Simulation summary

## orthorhombic Pca21 ZrO2 in which La atoms clustered next to one another take 12.5% of the metal sites and 3.12% of the O atoms are removed to balance the charge, unstrained Zr28La4O62 supercell
r2SCAN+rVV10 results
remark: not checked against measurements; the polar phase is strongly distorted; uncertain, as one strain is very soft
arithmetic mean of the Voigt and Reuss bulk moduli: 184 GPa
G_H: 66 GPa

## Cu(111) with one Cu atom 4.1 Å below the surface replaced by Ag
BEEF-vdW on rescaled rev-vdW-DF2 geometries results
remark: the same calculation in rev-vdW-DF2 missed its lab check on pure metals
ΔE_sub (Ag from Ag(s), Cu to Cu(s)): 0.47 eV

## polar orthorhombic (Pca21) HfO2 with In on 6.25% of the cation sites and Nb on 6.25% of the cation sites, fully relaxed (zero stress), one Hf28In2Nb2O64 SQS realization, single ferroelectric domain, Voigt axes 1 ∥ long lattice vector and 3 ∥ P counted from fluorite
r2SCAN+rVV10 results
remark: not checked against measurements
stiffness matrix element C11: 385 GPa
stiffness matrix element C22: 407 GPa
stiffness matrix element C33: 396 GPa
stiffness matrix element C23: 133 GPa
stiffness matrix element C13: 111 GPa
stiffness matrix element C12: 150 GPa

## amorphous SiO2 surface carrying 4.1 × 10¹⁴ OH/cm², band of the O-H stretch of OH bonded to Si (2 modes per cell), computational cell 1.5 nm² in area
r2SCAN+rVV10 results
remark: one small patch, and a learned potential made the glass
average length of the stretching bonds: 0.959 Å
Cartesian force constant of the bonded pair projected onto the bond axis: 50.8 eV/Å²